Computed values

1. monoclinic MnBO3 (C2/c, monoclinic): HSE calculated E_gap 2.7 eV
2. tetragonal Ra2HCl2F (P4/nmm, tetragonal): HSE calculated E_gap 5.0 eV